First-principles data

Q: What does HSE give for ZnPdNiIn (#216)?
A: The theoretical Eg is 0.00 eV.

Q: What does MS1 give for InB₃N₄ (#8) (-0.5% equibiaxial strain in (001))?
A: The theoretical minimum direct band gap is 0.859 eV.

Task: estimate the r²SCAN result for TaW₂VP₄ (#5).
Answer: crystal density 10.35 g/cc, average nearest-neighbor distance 2.430 angstrom, unit-cell edge length a 7.182 angstrom, unit cell dimension b 5.607 angstrom, c-axis lattice parameter 6.458 angstrom and angle β between the conventional lattice vectors a and c 116.8 degrees

Q: What does r²SCAN give for Rb₄AlGa₃Si₂Ge₂ (#44)?
A: The crystal density is 3.611 g/cc, the average nearest-neighbor distance is 2.880 angstrom, the unit-cell edge length a is 4.230 angstrom, the unit cell dimension b is 23.15 angstrom, the c-axis lattice parameter is 7.320 angstrom and the mean interatomic distance between gallium and its 3 nearest neighbouring atoms is 2.437 angstrom.